Simulation summary

CoIn2 (space group Fm-3m), on the lattice of PdIn2 by DFT (r2SCAN) -> mean distance to the nearest neighbour 2.769 Å, mean distance from the Co site to its 8 nearest neighbours 2.769 Å